Simulation summary

Calculations on CsRbCd2P2 (space group P4mm) with hybrid DFT (HSE06) yield a calculated VBM–CBM gap of 1.23 eV.
With hybrid DFT (HSE06), we obtain for TaNbAsP (space group Pmm2) (-3% biaxial strain in the (001) plane) a calculated VBM–CBM gap of 0.00 eV.